DFT results

## bare (001) surface of monoclinic HfO2, reacted GeH4 (split into GeH3 (on O) and H (on Hf)), θ = 0.95 nm⁻²
r2SCAN on r2SCAN+rVV10 geometries results
remark: the surface is metastable, as it has a lower form; other products may be lower
shift of the vacuum level by the adsorbate (relative to the adsorbate-free surface): -0.21 eV